First-principles data

Formula; Symmetry; System; experimental value; Functional; Remark; Conduction band minimum below the vacuum level [eV]
GeSi5; P21/m; (001) surface, 9.5 Å film, hydrogen-capped; -; DFT (r2SCAN); -; 3.61
Ga₂SeS; R3m, no. 160; ultrathin sheet, 4 layers; -; HSE06@PBE; doubtful; 3.34
ScTlGeCl₆; -; thin film exposing the (112̄0) face, about 10 Å thick (on the ordered crystal's own axes), with F for the outermost Cl; -; vdW-DF3-opt2; -; 3.61
Ga6Te5Se; -; Hg substituting for Ga (site 2 of 6) in a sheet, 1 in 18; -; hybrid DFT (HSE06); doubtful; 4.83
GaAlSe₃; -; neutral Al vacancy defect in a sheet, 60-atom cell; -; hybrid DFT (HSE06); doubtful; 5.94
SrCaHgAs₂(110) slab; Cmc2₁, no. 36; 12.7 Å film; -; PBEsol+D3; -; 2.00
RbK₂H₂F(110) slab; I4/mmm, no. 139; 5.6 Å film; -; DFT (r2SCAN); -; 0.34
Zr2Se3Te; -; sheet; -; HISS+SOC; -; 4.90
Li₂TeI₆; R3̄, no. 148; ultrathin sheet, 1 layer; -; HSE12s; -; 4.13
TiMo2S6; Cm; sheet, 1 layer; -; rVV10; -; 6.10
ZnTe; R3̄m, no. 166; ultrathin sheet, 1 layer; ZnTe (zincblende, F-43m): electron affinity = 3.53 eV; HISS; -; 3.63
K5H3F2; C2/m; (010) surface, 7.7 Å film; -; DFT (r2SCAN); -; 0.47